Calculated properties

GGA-PBE gives Y₃InN₄ (space group #12) (ordered, space group C2/m, 46% unlike pairs) a configurational energy relative to the ordered C2/m structure containing 42% unlike pairs of 4.640 meV per atom.
LDA predicts that ordered Hf₀.₇₅Zr₀.₂₅N (space group #15) (remark: doubtful: it includes the strain energy of another functional's geometry) has a configurational energy relative to the ordered C2/m structure containing 42% unlike pairs of -0.159 meV per atom.